DFT results

phenacite-type germanium(IV) nitride, gold dopant on a germanium site (AuGe), 1 in 18 by r2SCAN meta-GGA => total spin moment ms of the cell 1 μB, largest local spin magnetic moment μ_spin 0.299 μB
InGaZnO4 (R3m), Nb substituting for In, 1 in 4 by DFT-LDA (remark: doubtful: the moment doesn't fit the electron count, so bands are partly filled on this k-mesh) => total spin moment ms of the cell 1.31 μB, largest local spin magnetic moment μ_spin 0.880 μB
β-copper(II) orthovanadate, tantalum dopant on a vanadium site (Ta_V), 1 in 4 by r2SCAN meta-GGA (remark: not the ground state) => total spin moment ms of the cell 6 μB, largest local spin magnetic moment μ_spin 0.686 μB
InAlN₂ (R3m), neutral missing nitrogen atom (VN) (next to 4 In), 32-atom cell by HLE17 (remark: doubtful: the moment doesn't fit the electron count, so bands are partly filled on this k-mesh) => total spin moment ms of the cell 0.617 μB, largest local spin magnetic moment μ_spin 0.147 μB
Ga5N2P3 (Cm), neutral Ga vacancy (site 4 of 5), 30-atom cell by r2SCAN meta-GGA (remark: doubtful: the moment doesn't fit the electron count, so bands are partly filled on this k-mesh) => total spin moment ms of the cell 1.768 μB, largest local spin magnetic moment μ_spin 0.576 μB
L12 Pt₃In (Pm3̄m), iron dopant on an indium site (FeIn), 1 in 8 by r²SCAN+rVV10 (remark: doubtful) => total spin moment ms of the cell 5.371 μB
InAl3P3As (R3m), neutral In-on-P antisite (next to 1 Al and 3 In), 32-atom cell by BLYP (remark: doubtful) => total spin moment ms of the cell 0.179 μB, largest local spin magnetic moment μ_spin 0.056 μB
Mg₂ZrSnO₆ (R3), neutral missing magnesium atom (VMg) (site 1 of 2), 40-atom cell by r2SCAN meta-GGA => total spin moment ms of the cell 2 μB, largest local spin magnetic moment μ_spin 0.267 μB